First-principles data

Mg3Ni3As4 (P-43m) / PBEsol / bulk modulus B_0: 89 GPa
L12 LuAl3 (Pm-3m) / PBE / bulk modulus B_0: 80 GPa
PbSnTe2 (P4/mmm, tetragonal) / PET-OMat-S (machine-learned potential) / bulk modulus B_0: 38 GPa
TaMoC2 (P-3m1, trigonal) / PET-OMAD-S (machine-learned potential) / bulk modulus B_0: 320 GPa
Ba3CdP2O (P4/mmm, tetragonal) / SevenNet-l3i5 (machine-learned potential) / bulk modulus B_0: 31 GPa
Co3GeSi4 (R3, rhombohedral) / GFN1-xTB (tight binding) / bulk modulus B_0: 143 GPa
Sc2Ru2GeSi (Pmn2_1, orthorhombic) / PET-OMAD-S (machine-learned potential) / bulk modulus B_0: 145 GPa
ordered Al0.5Ga0.5P (P-4m2, tetragonal) / GFN1-xTB (tight binding) / bulk modulus B_0: 70 GPa